Calculations on the (100) face of CdHg2S4Zn in I-42m, no. 121 (14.3 Å thick) with DFT (LDA) (remark: doubtful: it includes the strain energy of another functional's geometry) yield a surface formation energy of 0.84 J/m^2. With hybrid DFT (HSE06), we obtain for the (100) surface of ZrPd3 in I4/mmm (7.9 Å film) (remark: doubtful: it includes the strain energy of another functional's geometry) a surface formation energy of 1.88 J/m^2. Calculations on the (101) face of AuNi in P4/nmm, no. 129 (10.4 Å thick) with EAM (force field) yield a surface formation energy of 1.34 J/m^2. Calculations on the (10-10) face of AlRuZr in P-62m, no. 189 (8.4 Å thick) with HSE12s (remark: doubtful: it includes the strain energy of another functional's geometry) yield a surface formation energy of 1.83 J/m^2. With DFT-PBEsol, we obtain for the (100) face of Fe5Ir in Cmmm, no. 65 (4.0 Å thick) a surface formation energy of 2.70 J/m^2. With BEEF-vdW, we obtain for the (010) surface of MgNi5P2 in Immm (6.4 Å film) (remark: doubtful: it includes the strain energy of another functional's geometry) a surface formation energy of 1.68 J/m^2. Calculations on the (101) face of Al2Se4Zn in I-42m, no. 121 (4.9 Å thick) with DFT-PBEsol yield a surface formation energy of 0.41 J/m^2. With r²SCAN+SOC, we obtain for the (100) face of Ir2MgTi2 in P4/mbm, no. 127 (11.1 Å thick) (remark: doubtful: it includes the strain energy of another functional's geometry) a surface formation energy of 2.29 J/m^2. With hybrid DFT (HSE06), we obtain for the (11-20) face of BPt2Yb in P6_222, no. 180 (8.9 Å thick) (remark: doubtful: it includes the strain energy of another functional's geometry) a surface formation energy of 1.54 J/m^2. With hybrid DFT (HSE06), we obtain for the (110) face of Ga3Ir2Pd in P4/mmm, no. 123 (6.2 Å thick) (remark: doubtful: it includes the strain energy of another functional's geometry) a surface formation energy of 1.63 J/m^2. Calculations on the (010) face of CGe9 in Cm, no. 8 (5.8 Å thick) with DFT-PBEsol yield a surface formation energy of 0.96 J/m^2. Calculations on the (100) face of AuSb4Sn5 in I4/mmm, no. 139 (4.2 Å thick) with SG4 (remark: doubtful: it includes the strain energy of another functional's geometry) yield a surface formation energy of 0.42 J/m^2. Calculations on the (100) surface of Pt3Ni in I4/mmm (5.7 Å film) with PET-OMat-S (machine-learned potential) yield a surface formation energy of 2.04 J/m^2. Calculations on the (110) surface of HfZr2Cu in P4/mmm (4.4 Å film) with DFT-PBEsol yield a surface formation energy of 1.71 J/m^2. Calculations on the (001) face of perovskite CaO3Ru (7.9 Å thick) with r²SCAN+rVV10 (remark: doubtful: it includes the strain energy of another functional's geometry) yield a surface formation energy of 1.64 J/m^2. With WC, we obtain for the (100) face of AlCu2Ni in I-4m2, no. 119 (7.2 Å thick) (remark: doubtful: it includes the strain energy of another functional's geometry) a surface formation energy of 1.91 J/m^2.